Computed values

| compound | system | functional | remark | result |
|---|---|---|---|---|
| hydroxylated (101) surface of α-cristobalite SiO₂, 4.9 OH nm⁻², all single silanols | reaction O-VO(OiPr)2* + H2O → O-V(OH)2(OiPr)2* (addition across a double bond; following O-H* + VO(OiPr)3 → O-VO(OiPr)2* + iPrOH; the grafted V is bonded to one O of the surface), periodic surface cell, 1.63 nm² | transition-state theory on HSE06-D3(BJ)//r2SCAN+rVV10 | not checked against measurements; a higher saddle may lie on the way | log₁₀ of the first-order rate constant for reaction from the adsorbed state, in s⁻¹, at 300 °C 1.4; log₁₀ of the first-order rate constant for reaction from the adsorbed state, in s⁻¹, at 400 °C 2.8 |
| β-Si3N4(0001) with 6.0 NH2 and 6.0 NH per nm² | reaction N-H* + Pt(MeCp)Me3 → N-Pt(MeCp)Me2* + CH4 (first ligand exchange), 1.50 nm² cell | transition-state theory on r2SCAN+rVV10 | this method missed its lab check on barriers | log10 of the first-order rate constant in s⁻¹ for barrier crossing from the adsorbed state at 100 °C -13.5; log10 of the first-order rate constant in s⁻¹ for barrier crossing from the adsorbed state at 200 °C -8.0; log10 of the first-order rate constant in s⁻¹ for barrier crossing from the adsorbed state at 300 °C -4.4; log10 of the first-order rate constant in s⁻¹ for barrier crossing from the adsorbed state at 400 °C -1.9 |
| H-saturated Si(100)-2×1 (two H per dimer, one on each Si) | reaction Si-H* + Ti(OMe)4 → Si-Ti(OMe)3* + MeOH (ligand exchange on a hydrogen-ended surface), slab area 1.18 nm² per cell | transition-state theory on r2SCAN+rVV10 | not checked against measurements | log10 of the first-order rate constant in s⁻¹ for barrier crossing from the adsorbed state at 100 °C -3.7; log10 of the first-order rate constant in s⁻¹ for barrier crossing from the adsorbed state at 200 °C -0.2; log10 of the first-order rate constant in s⁻¹ for barrier crossing from the adsorbed state at 300 °C 2.0; log10 of the first-order rate constant in s⁻¹ for barrier crossing from the adsorbed state at 400 °C 3.6 |
| clean Ge(001)-(2×1) apart from the reaction site | reaction SnH2* → SnH* + H* (decomposition of an adsorbed fragment; the group's H moves to a surface Ge atom that is bonded to its site) bridging neighbouring atoms of two dimers in one row (Ge and Ge), periodic surface cell, 2.56 nm² | transition-state theory on RPBE//r2SCAN+rVV10 | r2SCAN+rVV10 missed its lab check on barriers; a state with two lone dangling bonds may have a lower, spin-polarized form; the surface rearranged as it relaxed | log10 of the rate constant in s⁻¹ at 300 °C 7.4; log10 of the rate constant in s⁻¹ at 400 °C 8.2; log10 of the rate constant in s⁻¹ at 500 °C 8.7 |